Simulation summary

[VO(HO2)(O2)(H2O)] in aqueous solution (roughly pentagonal pyramidal, singlet, ligand bound by 3 O and 1 OH, protonated at coordinated O; ligand, in any protonation state: peroxide) was studied in B3LYP-D4/C-PCM with no outer waters, where its largest harmonic vibrational wave number ν̃ equals 3792 cm⁻¹.

aqueous [Cr(OH)2(H2O)3] (square pyramidal, quintet) was studied in B3LYP-D4/C-PCM with no outer waters, where its largest harmonic vibrational wave number ν̃ equals 3842 cm⁻¹.

Within B3LYP-D4/C-PCM with no outer waters, the aqueous species Ga(C2H3N3)(H2O)5³⁺ (octahedral, singlet, ligand bound by 1 ring N, protonated at ring N; ligand, in any protonation state: 1,2,4-triazole) is found to have a largest harmonic vibrational wave number ν̃ of 3789 cm⁻¹.

Within B3LYP-D4/C-PCM with no outer waters, the monocation [VO(C6H5O2)(OH)(H2O)2]⁺ in water solution (distorted octahedral, singlet, ligand bound by 1 phenolic O and 1 phenolic OH, protonated at coordinated phenolic O; ligand, in any protonation state: catecholate) is found to have a largest harmonic vibrational wave number ν̃ of 3802 cm⁻¹.

the dication [Al(C6H5O2)(H2O)4]²⁺ in water (octahedral, singlet, ligand bound by 1 phenolic O and 1 phenolic OH, protonated at coordinated phenolic O; ligand, in any protonation state: catecholate) was studied in B3LYP-D4/C-PCM with no outer waters, where its largest harmonic vibrational wave number ν̃ equals 3803 cm⁻¹.

the dication [Cu(C2H3N3)(H2O)5]²⁺ in water (octahedral, doublet, ligand bound by 1 ring N, protonated at ring N; ligand, in any protonation state: 1,2,4-triazole) was studied in B3LYP-D4/C-PCM with no outer waters, where its largest harmonic vibrational wave number ν̃ equals 3839 cm⁻¹.

Within B3LYP-D4/C-PCM with no outer waters, the dication [Ru(C2H3O3)(H2O)4]²⁺ in water (octahedral, doublet, ligand bound by 1 alcohol OH and 1 carboxyl O, protonated at coordinated alcohol O; ligand, in any protonation state: glycolate) is found to have a largest harmonic vibrational wave number ν̃ of 3789 cm⁻¹.

Within B3LYP-D4/C-PCM with no outer waters, aqueous C10H17N2O8⁺ (singlet, protonated at amine N ×2 and carboxyl O ×3; ligand, in any protonation state: ethylenediaminetetraacetate) is found to have a largest harmonic vibrational wave number ν̃ of 3687 cm⁻¹.

the dication [Hg(C3H4N2)(H2O)5]²⁺ in water (distorted octahedral, singlet, ligand bound by 1 ring N, protonated at ring N; ligand, in any protonation state: pyrazole) was studied in B3LYP-D4/C-PCM with no outer waters, where its largest harmonic vibrational wave number ν̃ equals 3843 cm⁻¹.

the monocation [Ga(HO2)(OH)(H2O)4]⁺ in water solution (octahedral, singlet, ligand bound by 1 O, protonated at O; ligand, in any protonation state: peroxide) was studied in B3LYP-D4/C-PCM with no outer waters, where its largest harmonic vibrational wave number ν̃ equals 3818 cm⁻¹.

Within B3LYP-D4/C-PCM with no outer waters, the aqueous species Fe(CH5N)(H2O)5³⁺ (octahedral, sextet, ligand bound by 1 amine N; ligand, in any protonation state: methylamine) is found to have a largest harmonic vibrational wave number ν̃ of 3802 cm⁻¹.

Within B3LYP-D4/C-PCM with no outer waters, the monocation [GaCl2(H2O)4]⁺ in water solution (octahedral, S = 0) is found to have a largest harmonic vibrational wave number ν̃ of 3785 cm⁻¹.